Calculated properties

Task: estimate the hybrid DFT (HSE06) result for the (010) facet of PdLaMg2 (space group #63) (10.4 Å slab).
Answer: WF 2.76 eV

Task: estimate the DFT (PBEsol) result for Ta_Nb in Nb3CaBa4O12 (space group #229) (1-in-6 replacement).
Answer: substitution energy E_sub -0.42 eV